First-principles data

## gaseous NbHEt4, name: tetraethylhydridoniobium
ωB97X-D3(BJ) results
Hirshfeld charge on the Nb atom: 0.67 e
Hirshfeld charge on the lone H on the central Nb: -0.13 e
least positive Hirshfeld charge on one ethyl ligand: -0.17 e
most positive Hirshfeld charge on one ethyl ligand: -0.09 e